Computed values

According to PW91, the (100) surface of HfNbO4 (space group Pmmn) (3.6 Å film) has an electronic DOS in a window of about ±0.2 eV centered on the Fermi energy of 0.216 states/eV per atom. According to DFT-PBE, the (11-20) Cd₃SSeTe surface (space group P3m1) (thickness t = 4.4 Å) has a calculated E_gap of 2.0 eV.